We ran DFT (PBEsol) on kappa-alumina ((001) in-plane biaxial strain of +1%) and found that its strain energy is 2.390 meV/atom and its avg. in-plane stress (+ = tension) is 4.188 GPa.

We ran SevenNet-0 (machine-learned potential) on Ba3ZrTi2O9 (P4/mmm, tetragonal) ((100) in-plane biaxial strain of +3%) and found that its strain energy is 22.19 meV/atom and its avg. in-plane stress (+ = tension) is 8.052 GPa.

We ran GFN1-xTB (tight binding) on ordered Ge0.4Si0.6 (R3m, rhombohedral) (+2.4% biaxial strain in (0001), no Poisson relaxation) and found that its strain energy is 14.42 meV/atom and its avg. in-plane stress (+ = tension) is 3.853 GPa.

We ran DFT (PBE) on Li6ZnO4 (P4_2/nmc, tetragonal) ((001) in-plane biaxial strain of +1.5%) and found that its strain energy is 2.157 meV/atom and its avg. in-plane stress (+ = tension) is 2.855 GPa.

When hexagonal Laves phase ScRu2 ((10-10) in-plane biaxial strain of +1.5%) is calculated with PET-OMat-S (machine-learned potential), the strain energy is 4.730 meV/atom and the avg. in-plane stress (+ = tension) is 2.997 GPa.

When CoNiCu (P3m1, trigonal) (+1.5% biaxial strain in (10-10), no Poisson relaxation) is calculated with PET-OMat-S (machine-learned potential), the strain energy is 6.175 meV/atom and the avg. in-plane stress (+ = tension) is 5.668 GPa.

We ran rev-vdW-DF2 on arsenic pentafluoride (AsF5) (I4/m, tetragonal) ((001) in-plane biaxial strain of +1%) and found that its strain energy is -0.016 meV/atom and its avg. in-plane stress (+ = tension) is 0.196 GPa.

When germanium monosulfide (GeS) (R3m, rhombohedral) ((0001) in-plane biaxial strain of +1.5%) is calculated with PET-OMat-S (machine-learned potential), the strain energy is 2.333 meV/atom and the avg. in-plane stress (+ = tension) is 1.071 GPa.

When alpha-quartz silica ((0001) in-plane biaxial strain of -0.5%) is calculated with non-SCC DFTB (tight binding), the strain energy is 0.156 meV/atom and the avg. in-plane stress (+ = tension) is -0.390 GPa.

We ran DFT (PBEsol) on Mg5AgAuZn5 (Pm, monoclinic) ((010) in-plane biaxial strain of -0.5%) and found that its strain energy is 0.169 meV/atom and its avg. in-plane stress (+ = tension) is -0.303 GPa.

When cubic perovskite potassium magnesium fluoride (uniaxially strained by -1.5% along [110]) is calculated with PBE+D4, the strain energy is 1.038 meV/atom and the tension-positive uniaxial stress is -1.671 GPa.

We ran DFT (PBEsol) on ordered Ta0.5Nb0.5Mo (P2/m, monoclinic) (uniaxially strained by +3.6% along [100]) (remark: doubtful) and found that its strain energy is 8.998 meV/atom.

We ran GFN1-xTB (tight binding) on zinc-blende AlP (F-43m) (+3% uniaxial strain along [001], other dimensions held) and found that its strain energy is 5.919 meV/atom and its tension-positive uniaxial stress is 2.915 GPa.

When titanium orthosilicate (TiSiO4) (F-43m, cubic) ((001) in-plane biaxial strain of +1.5%) is calculated with LAK, the strain energy is 2.417 meV/atom and the avg. in-plane stress (+ = tension) is 1.349 GPa.

We ran DFT (PBEsol) on Ag2PbSnTe4 (I-4, tetragonal) (+1.6% biaxial strain in (001), no Poisson relaxation) and found that its strain energy is 4.272 meV/atom and its avg. in-plane stress (+ = tension) is 1.171 GPa.

We ran DFT (PBE) on a 2D sheet of molybdenum disulfide (MoS2) (under an in-plane biaxial strain of +2%) and found that its strain energy is 9.744 meV/atom and its average in-plane stress (tensile positive) is 2.635 N/m.

We ran SevenNet-0 (machine-learned potential) on Fe3Co3Ni4 (P4mm, tetragonal) (uniaxially strained by +1% along [001]) and found that its strain energy is 0.433 meV/atom and its tension-positive uniaxial stress is 1.308 GPa.

We ran PET-OMat-S (machine-learned potential) on rock-salt LiCl (Fm-3m) (-0.8% uniaxial strain along [001]) and found that its strain energy is 0.124 meV/atom and its tension-positive uniaxial stress is -0.306 GPa.

We ran DFT-LDA on pyrite-type magnesium ditelluride (Pa-3, cubic) ((111) in-plane biaxial strain of +0.75%) and found that its strain energy is 0.830 meV/atom and its avg. in-plane stress (+ = tension) is 0.621 GPa.

When Cd6SSe5 (P3m1, trigonal) ([0001]–[11-20] shear strain: +3.38%) is calculated with DFT (PBE), the strain energy is 1.351 meV/atom and the stress in shear is 0.434 GPa.

When Li2AgAuPd2O4 (Pmm2, orthorhombic) (+2% biaxial strain in (100), no Poisson relaxation) is calculated with PET-OMat-S (machine-learned potential), the strain energy is 4.748 meV/atom and the avg. in-plane stress (+ = tension) is 2.829 GPa.

When Na2CuF4 (P2_1/c, monoclinic) ((100) in-plane biaxial strain of -0.75%) is calculated with PET-OMat-S (machine-learned potential), the strain energy is 0.388 meV/atom and the avg. in-plane stress (+ = tension) is -0.633 GPa.

When zinc oxide (ZnO) (P4/mmm, tetragonal) (+2.4% biaxial strain in (001), no Poisson relaxation) is calculated with rVV10, the strain energy is 23.04 meV/atom and the avg. in-plane stress (+ = tension) is 10.01 GPa.

When ordered SnS1.25Se0.75 (Cm, monoclinic) ((100) in-plane biaxial strain of -1.5%) is calculated with PET-OMAD-S (machine-learned potential), the strain energy is 2.310 meV/atom and the avg. in-plane stress (+ = tension) is -1.091 GPa.